{"compound": "c-In₂O₃", "system": "arsenic replacing indium, most favourable atomic arrangement for each defect charge", "method": "DD-r²SCAN", "remark": "not checked against measurements", "minimum principal component of the elastic dipole tensor, charge state +2, Fermi level at the valence band maximum (positive for expansion) [eV]": -12.9, "intermediate principal value of the elastic dipole tensor (positive = expansive) for charge state +2, Fermi level at the VBM [eV]": -12.9, "maximum eigenvalue of the elastic dipole tensor Pij for q = +2 and EF = E_VBM (positive = expansive) [eV]": -6.0}
{"compound": "HfO2", "space_group": "Pca21", "system": "interstitial Fe, in the lowest form on its migration path", "method": "HSE06", "remark": "a rival form or path lies close; the supercell may bias an open shell's anisotropy; not checked against measurements", "minimum principal component of the elastic dipole tensor, charge state +3, Fermi level at the valence band maximum (positive for expansion) [eV]": 12.2, "intermediate principal value of the elastic dipole tensor (positive = expansive) for charge state +3, Fermi level at the VBM [eV]": 17.0, "maximum eigenvalue of the elastic dipole tensor Pij for q = +3 and EF = E_VBM (positive = expansive) [eV]": 38.6}
{"compound": "rutile SnO2", "space_group": "P42/mnm", "system": "N on O's site, in its lowest form at each charge", "method": "r²SCAN", "remark": "the supercell may bias an open shell's anisotropy; not checked against measurements", "algebraically smallest eigenvalue of Pij, the elastic dipole tensor, in the 0 charge state (positive if the crystal expands) [eV]": 2.4, "middle principal value of the elastic dipole tensor Pij at q = 0 (positive = expands the crystal) [eV]": 4.0, "largest principal value of the elastic dipole tensor in charge state 0 (positive for lattice expansion) [eV]": 5.0}
{"compound": "InGaZnO4", "space_group": "P2/m", "system": "Li on Zn's site next to a vacancy of O, with its cations ordered, in its lowest form at each charge", "method": "r²SCAN", "remark": "not checked against measurements", "minimum principal component of the elastic dipole tensor, charge state +1, Fermi level at the valence band maximum (positive for expansion) [eV]": -3.1, "intermediate principal value of the elastic dipole tensor (positive = expansive) for charge state +1, Fermi level at the VBM [eV]": -0.4, "maximum eigenvalue of the elastic dipole tensor Pij for q = +1 and EF = E_VBM (positive = expansive) [eV]": 0.7}
{"compound": "2H-AlN", "system": "zinc interstitial, ground-state configuration along the migration path", "method": "HSE06", "remark": "a rival form or path lies close; not checked against measurements", "algebraically smallest eigenvalue of Pij, the elastic dipole tensor, in the 0 charge state (positive if the crystal expands) [eV]": 12.7, "middle principal value of the elastic dipole tensor Pij at q = 0 (positive = expands the crystal) [eV]": 20.2, "largest principal value of the elastic dipole tensor in charge state 0 (positive for lattice expansion) [eV]": 34.7}
{"compound": "diamond cubic Si", "space_group": "Fd-3m", "system": "Ga on Si's site next to interstitial Mn, in its lowest form at each charge", "method": "r²SCAN", "algebraically smallest eigenvalue of Pij, the elastic dipole tensor, in the 0 charge state (positive if the crystal expands) [eV]": 3.8, "middle principal value of the elastic dipole tensor Pij at q = 0 (positive = expands the crystal) [eV]": 4.9, "largest principal value of the elastic dipole tensor in charge state 0 (positive for lattice expansion) [eV]": 5.0}
{"compound": "4H-SiC", "space_group": "#186", "system": "pair made of nitrogen replacing carbon and the carbon vacancy, ground-state configuration along the migration path", "method": "PBEsol", "remark": "a rival form or path lies close; not checked against measurements", "minimum principal component of the elastic dipole tensor, charge state -1, Fermi level at the valence band maximum (positive for expansion) [eV]": -25.3, "intermediate principal value of the elastic dipole tensor (positive = expansive) for charge state -1, Fermi level at the VBM [eV]": 0.5, "maximum eigenvalue of the elastic dipole tensor Pij for q = -1 and EF = E_VBM (positive = expansive) [eV]": 14.0}
{"compound": "monoclinic ZrO2", "space_group": "P21/c", "system": "C on O's site next to interstitial H, in its lowest form at each charge", "method": "HSE06", "remark": "not checked against measurements", "minimum principal component of the elastic dipole tensor, charge state -1, Fermi level at the valence band maximum (positive for expansion) [eV]": 4.4, "intermediate principal value of the elastic dipole tensor (positive = expansive) for charge state -1, Fermi level at the VBM [eV]": 9.2, "maximum eigenvalue of the elastic dipole tensor Pij for q = -1 and EF = E_VBM (positive = expansive) [eV]": 11.4}
{"compound": "α-quartz GeO₂", "space_group": "#152", "system": "hydrogen interstitial, ground-state configuration along the migration path", "method": "HSE06", "remark": "a rival form or path lies close; not checked against measurements", "minimum principal component of the elastic dipole tensor, charge state +1, Fermi level at the valence band maximum (positive for expansion) [eV]": -2.0, "intermediate principal value of the elastic dipole tensor (positive = expansive) for charge state +1, Fermi level at the VBM [eV]": 0.2, "maximum eigenvalue of the elastic dipole tensor Pij for q = +1 and EF = E_VBM (positive = expansive) [eV]": 1.7}
{"compound": "alpha-quartz SiO₂", "system": "zinc replacing silicon, most favourable atomic arrangement for each defect charge", "method": "HSE06", "remark": "the supercell may bias an open shell's anisotropy; not checked against measurements", "minimum principal component of the elastic dipole tensor, charge state -1, Fermi level at the valence band maximum (positive for expansion) [eV]": 0.2, "intermediate principal value of the elastic dipole tensor (positive = expansive) for charge state -1, Fermi level at the VBM [eV]": 0.7, "maximum eigenvalue of the elastic dipole tensor Pij for q = -1 and EF = E_VBM (positive = expansive) [eV]": 6.2}
{"compound": "wurtzite GaN", "space_group": "#186", "system": "aluminum replacing gallium, most favourable atomic arrangement for each defect charge", "method": "r²SCAN", "remark": "not checked against measurements", "algebraically smallest eigenvalue of Pij, the elastic dipole tensor, in the 0 charge state (positive if the crystal expands) [eV]": -2.6, "middle principal value of the elastic dipole tensor Pij at q = 0 (positive = expands the crystal) [eV]": -2.3, "largest principal value of the elastic dipole tensor in charge state 0 (positive for lattice expansion) [eV]": -2.3}
{"compound": "HfZrO4", "space_group": "Pc", "system": "Pt on Hf's site, an ordered alloy, in its lowest form at each charge", "method": "r²SCAN", "remark": "the supercell may bias an open shell's anisotropy; not checked against measurements", "minimum principal component of the elastic dipole tensor, charge state -1, Fermi level at the valence band maximum (positive for expansion) [eV]": -2.6, "intermediate principal value of the elastic dipole tensor (positive = expansive) for charge state -1, Fermi level at the VBM [eV]": 1.2, "maximum eigenvalue of the elastic dipole tensor Pij for q = -1 and EF = E_VBM (positive = expansive) [eV]": 8.4}